| formula | system | functional | remark | orders of magnitude by which uptake on Cu(111) is faster than on SiOCH at 150 °C | orders of magnitude by which uptake on Cu(111) is faster than on SiOCH at 250 °C | orders of magnitude by which uptake on Cu(111) is faster than on SiOCH at 350 °C |
|---|---|---|---|---|---|---|
| bare Cu(111) versus methylated amorphous SiO2 (SiOCH model) with 2.8 Si-CH3 per nm² and 1.4 OH per nm² | initial uptake of bis(cyclopentadienyl)ruthenium after the inhibitor acetic acid (100 Pa; a layer with a one-molecule gap in each cell wherever it stays, which leaves SiOCH with none), precursor at 10 Pa | transition-state theory on rev-vdW-DF2//r2SCAN+rVV10 (no better than guessing on published processes) | this method missed its lab check on sticking probabilities; first steps on ideal surfaces, not a film's selectivity; one patch of a glass that a learned potential made; the slab may have a lower form; this approach missed its lab check on selectivity; uptake on Cu(111) is rough; uptake on SiOCH may be too low | -6.8 | -6.3 | 8.5 |